Simulation summary

PBEsol on r²SCAN+rVV10 geometries predicts that a 6-cation-layer (0001) free-standing slab of La<sub>2</sub>O<sub>3</sub> in the hexagonal P-3m1 phase (indexed on a 3.9 × 3.9 × 6.1 Å cell, 2×2 cell, bare, doped with 2 N for O and 1 O vacancy per 53 Å² cell, dopants in the second cation layer) (remark: not checked against measurements) has a solution energy (taking up NH3 and giving off H2O) of 3.628 eV per N and a change on doping in the vacuum-level step (face near the dopants minus far face) of -0.42 eV.
r²SCAN predicts that an O atom (bonded to 2 Ga and 1 Zn; 2.78 Å from the defect) at an O vacancy holding one H (charge -1; as H on metal; the missing O was bonded to 2 Ga and 1 Zn; nearest metals Ga at 1.4 Å, Ga at 2.0 Å, Zn at 2.0 Å, Ga at 3.3 Å and Ga at 3.5 Å) in amorphous Ga-Zn-O with Ga:Zn = 1:1 (remark: not checked against measurements; a learned potential made the glass; metals trap two of the electrons; includes a lasting rearrangement of the glass; without the cell's charged background, about 0.2 eV higher per unit of positive charge; with the core hole its sign may differ) has an initial-state O 1s binding-energy shift (relative to its element's mean in the defect-free film) of 0.19 eV and an initial-state O 1s binding-energy shift (relative to the same atom without the defect) of 0.10 eV.
r²SCAN+rVV10//rev-vdW-DF2 predicts that CH<sub>3</sub>CH(CH<sub>2</sub>)CH<sub>3</sub> ligand loss, Al(CH<sub>3</sub>CH(CH<sub>2</sub>)CH<sub>3</sub>)2(C5H5)(ads) → Al(CH<sub>3</sub>CH(CH<sub>2</sub>)CH<sub>3</sub>)(C5H5)(ads) + CH<sub>3</sub>CH(CH<sub>2</sub>)CH<sub>3</sub>(ads), on the Al-terminated Ni<sub>2</sub>Al<sub>3</sub>(10-11) surface (remark: the same calculation in rev-vdW-DF2 missed its lab check; an adsorbate's ring lies on the surface, and has nearly left its metal) has an activation barrier from the adsorbed reactant of 0.37 eV.
r²SCAN gives an In atom (with a share of the trapped electrons; neighbours O at 2.08, 2.14 and 2.24 Å; nearest metal Zn at 2.46 Å; 3.08 Å from the defect) at an O vacancy holding one H (charge -1; as H on metal; the missing O was bonded to 3 Zn; nearest metals Zn at 1.7 Å, Zn at 1.7 Å, Zn at 2.8 Å, Zn at 3.1 Å and In at 3.1 Å) in amorphous In-Zn-O with In:Zn = 1:2 (remark: not checked against measurements; a learned potential made the glass; it may ionize in a larger cell; metals trap two of the electrons, and in HSE06 such forms are almost never as stable as charge +1; includes a lasting rearrangement of the glass; without the cell's charged background, about 0.2 eV higher per unit of positive charge; with the core hole its sign may differ) an initial-state In 1s binding-energy shift (relative to its element's mean in the defect-free film) of -0.16 eV and an initial-state In 1s binding-energy shift (relative to the same atom without the defect) of -0.16 eV.
r²SCAN gives a Zn atom (bonded to 4 O; 3.99 Å from the defect) at an O vacancy with one H 3.4 Å away (charge -1; as H on metal; the missing O was bonded to 3 In and 1 Zn; the metals nearest to the vacant site are Zn at 1.6 Å, In at 1.9 Å, In at 1.9 Å, In at 2.8 Å and In at 3.4 Å) in amorphous In-Zn-O with In:Zn = 1:1 (remark: not checked against measurements; a learned potential made the glass; it may ionize in a larger cell; metals trap two of the electrons, and in HSE06 such forms are almost never as stable as charge +1; without the cell's charged background, about 0.2 eV higher per unit of positive charge; with the core hole its sign may differ) an initial-state Zn 1s binding-energy shift (relative to its element's mean in the defect-free film) of 0.24 eV and an initial-state Zn 1s binding-energy shift (relative to the same atom without the defect) of -0.05 eV.
HSE predicts that a Si atom (bonded to 3 O at 1.56 to 1.58 Å; 2.0 Å from the defect's centre; 5.8 Å into the amorphous SiO2 from the interface) at an O vacancy (charge +2; 5.5 Å into the amorphous SiO2 from the interface) in a stack of SiO<sub>2</sub>-on-GaN heterostructure with (1-100) substrate orientation (remark: one small model of the interface) has an intrinsic-atomic-orbital (IAO) charge of Si (ground state) of 1.91 e.
r²SCAN gives an extra Ti atom in amorphous Si4O5N2 (charge 0, mean over cells' lowest sites) (remark: this method missed its lab check; a learned potential made the glass) a distance from Ti to its nearest atom of 1.92 Å.
HSE gives the Be-Al pair (Be<sub>Ga</sub>–Al<sub>Ga</sub>) in β-gallium(III) oxide (charge +1, spin 1, on the Ga site with 4 O at a mean 1.84 Å and the Ga site with 6 O at a mean 2.00 Å, about C1 symmetry, nucleus: O with 1 Be at 1.73 Å and 2 Ga at 1.93 to 2.13 Å, 2.67 Å from the atom with the most spin) an isotropic ¹⁷O hyperfine coupling a of -33.1 MHz, an axial ¹⁷O hyperfine coupling b (A∥ = a + 2b) of -57.8 MHz, a quadrupole coupling eQVzz/h of ¹⁷O of -10.1 MHz, a field-gradient asymmetry η of 0.21, a net spin on the atom (in its Voronoi cell) of 0.745 electrons and a net s spin on the atom (in its PAW sphere) of 0.014 electrons.
HSE gives C on Si's site near the interface of SiO2 on 4H-SiC(1-100) (1.3 Å into the amorphous SiO2 from interface 1, at a site bonded to 4 O) (remark: one site in one model; one charge is only metastable; this method missed its lab check; includes rebonding) a vertical level above valence band of 4H-SiC (charge +1 to 0) of 1.29 eV, a relaxation energy after the vertical transition (charge +1 to 0) of 1.66 eV and a mass-weighted displacement ΔQ between the charge states (+1/0) of 4.8 amu^½ Å.
rev-vdW-DF2 gives AlCl2(ads) on RuAl(110) with Al/Ru termination a net Bader charge on the adsorbate of 0.41 e, a work function change on adsorption (one adsorbate per 1.01 nm²) of 0.54 eV and a highest harmonic wavenumber of the adsorbate of 510 cm-1.
rev-vdW-DF2//r²SCAN+rVV10 predicts that CH<sub>4</sub> adsorbate on a fluorinated wz-ZnO(0001) slab with 5.6 bridging F per nm² (coverage 0.92 per nm², intact) (remark: not checked against measurements; the slab has an unscreened polarization field) has an adsorption energy (negative if bound) of -0.23 eV.
r²SCAN predicts that silicon diffusion along the CSL heterointerface of W(110) and N-terminated TiN(111) (matched at 14:13 surface cells, rotated by 0.8°, TiN strained by 0.8% and -2.2%) (remark: this method missed its lab check; an idealized interface) has an energy of the substitutional Si above the most stable state of Si there of 0.00 eV and an energy of the pair of substitutional Si and a vacancy on W sites above the most stable state of Si there of 0.29 eV.
r²SCAN molecular dynamics predicts that one impact of a neutral 50 eV Ar atom on rearranged form of amorphous SiO2 with F (incident along the normal, aimed at a point 0.1 Å from the middle of the widest gap between the top atoms, on a line that passes 1.84 Å from F 0.5 Å below the top and 1.56 Å from O 1.2 Å below the top, slab at 0 K) (remark: the total energy wasn't well conserved; one trajectory, not a mean; a learned potential made the glass) has a greatest recoil energy of any of the slab's O atoms of 10.28 eV and a greatest recoil energy of any of the slab's Si atoms of 2.79 eV.
rev-vdW-DF2 gives an ordered monolayer of the alcohol C10H5F17O (R-OH → RO* + ½ H2, R = 1H,1H,2H,2H-perfluorodecyl) on bare W(110) substrate (remark: not checked against measurements; a small difference, which magnifies errors) a reaction energy per added molecule (on going from 2.36 to 2.83 per nm², negative if favourable) of -2.3 eV and a reaction energy per added molecule (on going from 2.83 to 3.54 per nm², negative if favourable) of -1.8 eV.
r²SCAN on HSE06 geometries predicts that the Ge-Be pair (Ge<sub>Al</sub>–Be<sub>Al</sub>) in wurtzite aluminum nitride in #186 (charge -1, spin 1/2, about Cs symmetry) (remark: this charge is never the stable one) has a net spin on all the Al atoms of 0.17 electrons, a net spin on all the Be atoms of 0.01 electrons, a net spin on all the Ge atoms of 0.26 electrons and a net spin on all the N atoms of 0.55 electrons.
HSE06 on r²SCAN geometries gives an O vacancy holding one H (charge 0; with one electron trapped on metals) in amorphous InGaZnO_x (In/Ga/Zn molar ratio 5/1/3) (remark: not checked against measurements; a learned potential made the glass; such forms are almost never the stable ones; most sites may ionize in a larger cell; some sites aren't minima in HSE06; some sites ionize in HSE06) a standard deviation of the whole ESR pattern from In, Ga and H hyperfine splittings (mean over 5 sites) of 311.2 mT, a standard deviation of the whole ESR pattern from In, Ga and H hyperfine splittings (lowest of 5 sites) of 70.2 mT, a standard deviation of the whole ESR pattern from In, Ga and H hyperfine splittings (highest of 5 sites) of 564.6 mT and a scatter (1σ) of the standard deviation of the whole ESR pattern from In, Ga and H hyperfine splittings (over 5 sites) of 185.3 mT.
binary-encounter-Bethe (BEB) theory on G0W0 levels//ωB97X-D3(BJ) gives gaseous Zr(OMe)4(SMe2) (name: (dimethyl sulfide)tetramethoxozirconium) (remark: not checked against measurements) a total electron-impact ionization cross section at 10 eV of 0.240 Å², a total electron-impact ionization cross section at 12 eV of 1.91 Å², a total electron-impact ionization cross section at 15 eV of 5.12 Å², a total electron-impact ionization cross section at 20 eV of 12.9 Å², a total electron-impact ionization cross section at 30 eV of 23.9 Å² and a total electron-impact ionization cross section at 50 eV of 33.2 Å².
r²SCAN gives H_i in a-In-Sn-O (In:Sn = 5:1) (remark: a learned potential made the glass; not checked against measurements; the RPA puts such levels lower in energy; some of its traps are shallow in r2SCAN, and may ionise in a larger cell) a standard deviation over samples of the transition level (+1/-1, between each charge's most stable site) of 0.20 eV.
r²SCAN+rVV10 on r²SCAN geometries predicts that one impact of a neutral 50 eV Ar atom on (0001)-oriented beta-Si<sub>3</sub>N<sub>4</sub> with 6.0 OH plus 6.0 NH per nm² of surface (incident along the normal, on a line that passes 1.51 Å from H 1.1 Å above the top and 0.44 Å from H 0.5 Å above the top, slab at 0 K, at the moment of the greatest force on the projectile) (remark: not checked against measurements; one trajectory, not a mean) has a potential energy (relative to the slab at rest and the projectile far away) of 15.32 eV.
rev-vdW-DF2 gives the band of the umbrella of CH3 bonded to C (mixed with the wag of CH2 bonded to C and N; 7 modes per cell) at the reacting site after the step Si-H* + Hf(NEt2)4 → Si-Hf(NEt2)3* + HNEt2 on Si(100)-(2×1), with one H on each dimer atom (1.2 nm² cell) (remark: not checked against measurements; the product may have lower forms) an infrared intensity (per cell, field normal to the surface) of 10 km/mol.
optB88-vdW//rev-vdW-DF2 gives CH3CCH2 adsorbed on Si/Ti-terminated Ti5Si3(0001) (remark: the same calculation in rev-vdW-DF2 missed its lab check; the program warned about an electronic state; some starts fell apart, so it may be short-lived) a formation energy (against CH4(g) and H2(g)) of 1.19 eV.
HSE predicts that the Sc-Sc pair (Sc<sub>Mg</sub>–Sc<sub>Mg</sub>) in rock salt magnesia (charge 0, spin 1, about D2h symmetry, nucleus: O with 4 Mg at 2.00 to 2.15 Å and 2 Sc at 2.17 Å, 2.17 Å from the atom with the most spin, mean of 2 alike) has an isotropic ¹⁷O hyperfine coupling a of 1.78 MHz, an axial ¹⁷O hyperfine coupling b (A∥ = a + 2b) of 2.06 MHz, a quadrupole coupling eQVzz/h of ¹⁷O of 0.89 MHz, a field-gradient asymmetry η of 0.62, a net spin on the atom (in its Voronoi cell) of 0.077 electrons and a net s spin on the atom (in its PAW sphere) of -0.001 electrons.
CCSD(T)//ωB97X-D3(BJ) gives the isopropyl-cation channel of electron-impact ionization of gaseous Y(iPr)Cl<sub>2</sub>, e⁻ + Y(iPr)Cl<sub>2</sub> → YCl<sub>2</sub> + (CH3)2CH⁺ + 2 e⁻ (remark: not checked against measurements) a thermochemical threshold energy at 0 K of 10.07 eV.
r²SCAN ΔSCF predicts that an O atom (bonded to 2 Hf at 2.02 to 2.06 Å and 1 Mg at 2.06 Å; bonded to the added Mg; 4.5 Å into the monoclinic HfO2(010) from the electrode's outer plane) at Mg on Hf's site (3.2 Å into the monoclinic HfO2(010) from the electrode's outer plane) in a stack of Mo(110)/monoclinic HfO<sub>2</sub>(010)/Mo(110) with an excess of 5.6 O atoms nm⁻² (remark: atoms' shifts narrowly missed their lab check; one small model of the interface) has a core-level O 1s binding-energy shift (relative to the same atom without the defect) of -0.53 eV.